Calculated properties

crystal & space group & case & method & result \\
\hline
monoclinic gallium(III) oxide & - & Co$_{\mathrm{Ga}}$, S = 3/2 center of charge -1 and roughly Cs symmetry, on the Ga site coordinated by 6 O at 2.00 Å on average & PBEsol on HSE06 geometries & net spin on all the Co atoms 2.62 electrons; net spin on all the Ga atoms -0.01 electrons; net spin on all the O atoms 0.39 electrons \\
IGZO (InGaZnO$_4$) & P2/m, monoclinic & Co$_{\mathrm{Ga}}$, Ga and Zn arranged in rows, 0 charge state, total spin 2, symmetry close to Cs & DFT-HSE06 & net spin on all the Co atoms 3.17 electrons; net spin on all the Ga atoms 0.01 electrons; net spin on all the In atoms 0.00 electrons; net spin on all the O atoms 0.79 electrons; net spin on all the Zn atoms 0.03 electrons \\